{"formula": "tetragonal CrTa₃(110) slab", "sg": "P4/mmm", "case": "6.7 Å thick film", "xc": "DFT-r2SCAN", "surface energy σ [J/m^2]": 2.80}
{"formula": "tetragonal IrTaZn₂(100) slab", "sg": "I4̄m2", "case": "6.3 Å thick film", "xc": "DFT-PBEsol", "surface energy σ [J/m^2]": 2.11}
{"formula": "FeNiB2", "sg": "P21/m", "case": "(010) surface, 4.5 Å film", "xc": "DFT-PBEsol", "surface energy σ [J/m^2]": 3.23}
{"formula": "tetragonal Au₂Cu(001) slab", "sg": "I4/mmm", "case": "5.7 Å thick film", "xc": "r2SCAN+rVV10", "remark": "doubtful: it includes the strain energy of another functional's geometry", "surface energy σ [J/m^2]": 1.12}
{"formula": "BaTiO3", "sg": "P21/m", "case": "(001) surface, 6.3 Å film", "xc": "DFT-PBEsol", "surface energy σ [J/m^2]": 0.38}
{"formula": "hexagonal AgLuSn(112̄0) slab", "sg": "P6₃mc", "case": "9.2 Å thick film", "xc": "HISS", "remark": "doubtful: it includes the strain energy of another functional's geometry", "surface energy σ [J/m^2]": 1.20}
{"formula": "rhombohedral Au₄GaSc₂Zn(112̄0) slab", "sg": "R3̄m", "case": "6.9 Å thick film", "xc": "HISS", "remark": "doubtful: it includes the strain energy of another functional's geometry", "surface energy σ [J/m^2]": 1.11}
{"formula": "orthorhombic MgSb₂Sn₂(010) slab", "sg": "Cmc2₁", "case": "8.6 Å thick film", "xc": "DFT-r2SCAN", "surface energy σ [J/m^2]": 0.23}
{"formula": "monoclinic CaCoO₅Te(110) slab", "sg": "C2/c", "case": "10.1 Å thick film", "xc": "DFT-PBEsol", "surface energy σ [J/m^2]": 0.71}
{"formula": "monoclinic diniobium trioxide(100) slab", "sg": "C2/c", "case": "8.2 Å thick film", "xc": "r2SCAN+D3(BJ)-ATM", "remark": "doubtful: it includes the strain energy of another functional's geometry", "surface energy σ [J/m^2]": 1.56}
{"formula": "Y3RhGa3Sn2", "sg": "P-62m", "case": "(10-10) surface, 12.4 Å film", "xc": "DFT-PBEsol", "surface energy σ [J/m^2]": 1.00}
{"formula": "orthorhombic AgBaSe₃Y(110) slab", "sg": "Cmcm", "case": "12.1 Å thick film", "xc": "HSE12s", "remark": "doubtful: it includes the strain energy of another functional's geometry", "surface energy σ [J/m^2]": 0.55}
{"formula": "tetragonal CuGaPt₂(100) slab", "sg": "I4/mmm", "case": "6.0 Å thick film", "xc": "DFT-r2SCAN", "surface energy σ [J/m^2]": 1.77}
{"formula": "rhombohedral FeNi₆(112̄0) slab", "sg": "R3̄", "case": "9.8 Å thick film", "xc": "EAM (force field)", "surface energy σ [J/m^2]": 1.98}
{"formula": "CoCu2Al3", "sg": "P3m1", "case": "(11-20) surface, 4.1 Å film", "xc": "vdW-DF-cx", "remark": "doubtful: it includes the strain energy of another functional's geometry", "surface energy σ [J/m^2]": 1.89}
{"formula": "orthorhombic Co₆TaTi₅(010) slab", "sg": "Cmmm", "case": "18.8 Å thick film", "xc": "MACE-MPA-0 (machine-learned potential)", "surface energy σ [J/m^2]": 1.84}
{"formula": "tetragonal Ge₂NiYZn(100) slab", "sg": "I4̄m2", "case": "8.0 Å thick film", "xc": "BEEF-vdW", "remark": "doubtful: it includes the strain energy of another functional's geometry", "surface energy σ [J/m^2]": 1.21}
{"formula": "orthorhombic Co₃IrRu(010) slab", "sg": "Imm2", "case": "7.1 Å thick film", "xc": "SevenNet-0 (machine-learned potential)", "surface energy σ [J/m^2]": 2.53}
{"formula": "rhombohedral GdNaSe₂(112̄0) slab", "sg": "R3̄m", "case": "8.3 Å thick film", "xc": "DFT-PBEsol", "surface energy σ [J/m^2]": 0.73}
{"formula": "rhombohedral tungsten diboride(112̄0) slab", "sg": "R3̄m", "case": "11.7 Å thick film", "xc": "DFT-HSE06", "remark": "doubtful: it includes the strain energy of another functional's geometry", "surface energy σ [J/m^2]": 3.70}
{"formula": "Ta2Ru3IrAl2", "sg": "P4mm", "case": "(110) surface, 10.8 Å film", "xc": "DFT-HSE06", "remark": "doubtful: it includes the strain energy of another functional's geometry", "surface energy σ [J/m^2]": 2.19}
{"formula": "tetragonal AgAl₃(110) slab", "sg": "P4/nmm", "case": "10.2 Å thick film", "xc": "DFT-r2SCAN", "surface energy σ [J/m^2]": 1.05}
{"formula": "tetragonal Co₄CuSc₅(110) slab", "sg": "P4/mmm", "case": "8.7 Å thick film", "xc": "r2SCAN+rVV10", "surface energy σ [J/m^2]": 2.02}
{"formula": "tetragonal AlAu₂CaGa(100) slab", "sg": "I4̄m2", "case": "6.2 Å thick film", "xc": "r2SCAN+SOC", "remark": "doubtful: it includes the strain energy of another functional's geometry", "surface energy σ [J/m^2]": 1.04}
{"formula": "orthorhombic ordered AlP₀.₄As₀.₂Sb₀.₄(100) slab", "sg": "Imm2", "case": "8.2 Å thick film", "xc": "DFT-PBEsol", "surface energy σ [J/m^2]": 0.73}
{"formula": "Ti4Co3", "sg": "P63/m", "case": "(0001) surface, 10.5 Å film", "xc": "MEAM (force field)", "surface energy σ [J/m^2]": 2.31}
{"formula": "BaNiSi", "sg": "P4/nmm", "case": "(100) surface, 6.0 Å film", "xc": "DFT-PBEsol", "surface energy σ [J/m^2]": 0.86}
{"formula": "monoclinic Co₆Cu(001) slab", "sg": "C2/m", "case": "22.0 Å thick film", "xc": "DFT-HSE06", "remark": "doubtful: it includes the strain energy of another functional's geometry", "surface energy σ [J/m^2]": 1.98}
{"formula": "tetragonal IrLi₄O₄(110) slab", "sg": "I4/m", "case": "10.1 Å thick film", "xc": "DFT-PBEsol", "remark": "not the ground state; doubtful: two programs disagree under PBEsol", "surface energy σ [J/m^2]": 0.58}
{"formula": "trigonal Ga₂Ir₂LaSr(112̄0) slab", "sg": "P3̄m1", "case": "6.4 Å thick film", "xc": "vdW-DF-cx", "remark": "doubtful: it includes the strain energy of another functional's geometry", "surface energy σ [J/m^2]": 1.48}
{"formula": "tetragonal NbSn₂(100) slab", "sg": "I4/mmm", "case": "3.6 Å thick film", "xc": "DFT-r2SCAN", "surface energy σ [J/m^2]": 1.28}
{"formula": "monoclinic Pt₃Ti₂Zn(100) slab", "sg": "C2/m", "case": "4.1 Å thick film", "xc": "MACE-MPA-0 (machine-learned potential)", "surface energy σ [J/m^2]": 1.63}